Calculated properties

1. orthorhombic CSi₃ in Cmcm: r²SCAN density 2.689 g/cm³, mean distance to the nearest neighbour 1.934 Å, lattice constant a 7.054 Å, lattice constant b 9.914 Å, lattice constant c 3.400 Å, mean distance from the C site to its 4 nearest neighbours 1.952 Å